Compound  System  Functional  Remark  E(Ca at site) − E(Ca at mid-film), negative if favorable [eV per Ca]
a free-standing (001) film of 6 cation layers cut from monoclinic (P21/c) HfO2  2×1 cell, bare, doped with 1 Ca for Hf and 1 O vacancy per 53 Å² cell, dopants in the second cation layer  r2SCAN+rVV10  this method missed its lab check; includes a lasting rearrangement of the host; includes a move of the O vacancy to the surface  -0.942
a free-standing (10-10) film of 6 cation layers cut from wurtzite (P63mc) ZnO  2×1 cell, bare, doped with 1 Ca for Zn per 34 Å² cell, dopants in the second cation layer  r2SCAN+rVV10  this method missed its lab check  0.010